Computed values

We ran GGA-PBEsol on the (11-20) face of Ti4NiGaN2 (space group No. 187) (film 5.9 angstroms in thickness) and found that its work function is 3.27 eV.